a-InGaO (In:Ga = 1:1), Ga atom (bonded to 4 O at 1.83 to 1.88 Å), non-defective cell, melt-quench realization 3
functional: LAK on r2SCAN geometries
remark: such values missed their lab check; a learned potential made the glass
quadrupole coupling C_Q of ⁷¹Ga: 6.7 MHz

CNH2(a) → CNH(a) + H(a) on the W(110) facet
functional: r2SCAN+rVV10//rev-vdW-DF2
remark: not checked against measurements
reaction energy (each species adsorbed separately): -0.79 eV

V_O defect in the interface region of a-Al2O3 on a-InGaZnO4, 0.6 Å into the amorphous Al2O3 from interface 1, total charge +2, reaction: H in the O vacancy + H on a nearby anion → the vacancy + H2
functional: DFT-r2SCAN
remark: one path at one site in one model; not checked against measurements
forward barrier: 1.33 eV
reverse barrier: 0.64 eV
reaction energy (final less initial state): 0.69 eV

complexation equilibrium [Co(H2O)6]²⁺ + CHO2⁻ ⇌ [Co(CHO2)(H2O)5]⁺ + H2O in water, ligand, in any protonation state: formate
functional: ωB97M-V/C-PCM//B3LYP-D4 with no outer waters
remark: the same calculation in ωB97M-V/SMD missed its lab check
log10 of the binding constant at 25 °C: 10.6

gas-phase ligand exchange between CoCl2 and BH3 to form CoHCl and BH2Cl
functional: collision-limit rate theory on ωB97M-V//ωB97X-D3(BJ)
remark: not checked against measurements; no saddle was found, and the real rate may be far lower
log10 of an upper bound on the reaction probability per collision (100 °C, high-pressure limit): -7.1
log10 of an upper bound on the reaction probability per collision (200 °C, high-pressure limit): -5.4
log10 of an upper bound on the reaction probability per collision (300 °C, high-pressure limit): -4.2
log10 of an upper bound on the reaction probability per collision (400 °C, high-pressure limit): -3.4

a-Ta2O5 (4.7 OH/nm²), reaction [C6H6N]* + MoCl5 → Cl* + [C6H6N]MoCl4 at a full inhibitor layer of aniline (bound by aniline + OH* → C6H6N* + H2O; 3.9 per nm²), less one molecule per cell,, lateral cell area: 1.27 nm²
functional: rev-vdW-DF2//r2SCAN+rVV10
remark: not checked against measurements; in the adsorbed product the ligand only bridges to the surface; one patch of a glass that a learned potential made; the slab has a lower form
reaction energy (from the separated reactants to the adsorbed products): -0.29 eV

a-In–Ga–Zn–O with cation ratio In:Ga:Zn = 5:1:3, O atom (bonded to 3 In and 1 Zn; to 4 In without the defect; 1.46 Å from the defect) at an O vacancy holding one H (charge +1; as H on metal; the missing O was bonded to 3 In and 1 Zn; nearest metals Zn at 1.6 Å, In at 2.1 Å, In at 2.6 Å, Zn at 3.0 Å and In at 3.0 Å)
functional: DFT-r2SCAN
remark: not checked against measurements; a learned potential made the glass; without the cell's charged background, about 0.2 eV higher per unit of positive charge; with the core hole its sign may differ
initial-state O 1s binding-energy shift (relative to its element's mean in the defect-free film): -0.06 eV
initial-state O 1s binding-energy shift (relative to the same atom without the defect): -0.30 eV

tetragonal (P42/nmc) ZrO2 with Ca on 3.12% of the cation sites, compensating vacancies on 1.56% of the O sites and uncompensated vacancies on 1.56% of the O sites, stress-free, one quasi-random Zr31CaO62 cell
functional: r2SCAN+rVV10
mean Bader charge of Ca: 1.58 e
mean Bader charge of Zr: 2.66 e
mean Bader charge of O: -1.35 e